Compound; Space group; Theory; Result; experimental value
SrCaPd2In; Cc; DFT-r2SCAN; "density 6.190 g/cm³; mean distance to the nearest neighbour 2.898 Å; lattice constant a 10.31 Å; lattice constant b 5.906 Å; lattice constant c 8.269 Å; β of the conventional cell 104.0 °"; -
Mg2Zn2SnSiO8; Imm2; DFT-r2SCAN; "density 5.126 g/cm³; mean distance to the nearest neighbour 1.870 Å; lattice constant a 5.891 Å; lattice constant b 5.959 Å; lattice constant c 8.383 Å; mean distance from Mg to its 6 nearest neighbours 2.090 Å"; -
LiNa2AgO2; C2/c; DFT-PBE; "density 3.490 g/cm³; mean distance to the nearest neighbour 2.123 Å; lattice constant a 11.56 Å; lattice constant b 6.063 Å; lattice constant c 5.737 Å; β of the conventional cell 114.1 °"; -
AlIn3As4; P-43m; DFT-PBEsol; "density 5.205 g/cm³; mean distance to the nearest neighbour 2.537 Å; lattice constant a 5.982 Å; mean distance from In to its 4 nearest neighbours 2.628 Å; mean distance from Al to its 4 nearest neighbours 2.483 Å"; -
BaSrTi2O6 (BST50); Fm-3m; DFT-PBEsol; "density 5.675 g/cm³; mean distance to the nearest neighbour 2.131 Å; lattice constant a 7.871 Å; mean distance from Sr to its 12 nearest neighbours 2.783 Å; mean distance from Ba to its 12 nearest neighbours 2.783 Å"; -
Cd4MgZn3Se3Te5; Pm; DFT-r2SCAN; "density 5.359 g/cm³; mean distance to the nearest neighbour 2.610 Å; lattice constant a 7.626 Å; lattice constant b 4.384 Å; lattice constant c 14.54 Å; β of the conventional cell 99.94 °"; -
BaPbS2; P21/c; DFT-r2SCAN; "density 5.435 g/cm³; mean distance to the nearest neighbour 2.854 Å; lattice constant a 6.266 Å; lattice constant b 12.64 Å; lattice constant c 6.306 Å; β of the conventional cell 91.26 °"; -
Hf4AlGa; I422; DFT-PBE; "density 11.17 g/cm³; mean distance to the nearest neighbour 2.801 Å; mean distance from Ga to its 10 nearest neighbours 2.834 Å; mean distance from Al to its 10 nearest neighbours 2.834 Å"; -
Li2CoAlO4; C2/m; DFT-PBEsol; "density 4.271 g/cm³; mean distance to the nearest neighbour 1.940 Å; lattice constant a 9.530 Å; lattice constant b 2.804 Å; lattice constant c 4.835 Å; β of the conventional cell 99.65 °"; -
PdSe2; Pa-3; DFT-r2SCAN; "density 7.240 g/cm³; mean distance to the nearest neighbour 2.466 Å; lattice constant a 6.236 Å; mean distance from Se to its 4 nearest neighbours 2.560 Å"; PdSe2 (distorted pyrite-type orthorhombic, Pbca): density = 6.77 g/cm³
Cs5KZnSe4; Cc; DFT-PBE; "density 3.995 g/cm³; mean distance to the nearest neighbour 3.101 Å; lattice constant a 11.01 Å; lattice constant b 19.11 Å; lattice constant c 8.578 Å; β of the conventional cell 91.74 °"; -
AlGaAs2; P4/mmm; DFT-PBEsol; "density 5.572 g/cm³; mean distance to the nearest neighbour 2.636 Å; mean distance from Al to its 6 nearest neighbours 2.638 Å; mean distance from Ga to its 6 nearest neighbours 2.638 Å"; -